Calculated properties

3C-SiC, Ag replacing Si, neutral, 3 unpaired electrons
functional: HSE06 (partly with r2SCAN force constants) + T-matrix and Boltzmann transport
remark: the same calculation in r2SCAN missed its lab check; leaves out scattering by the defect's spin or reorientation; may not be converged in the phonon mesh; from a small supercell, whose images affect the defect strongly
lattice thermal conductivity (LTC) with 1 × 10^17 defects/cm^3 at T = 300 K: 536 W/(m·K)
κ_lat(300 K) at a defect concentration of 1×10¹⁸ cm⁻³: 509 W/(m·K)
phonon thermal conductivity at 300 K and a defect density of 1 × 10¹⁹ cm⁻³: 411 W/(m·K)
lattice thermal conductivity at 300 K for a defect concentration of 1 × 10²⁰ cm⁻³: 207 W/(m·K)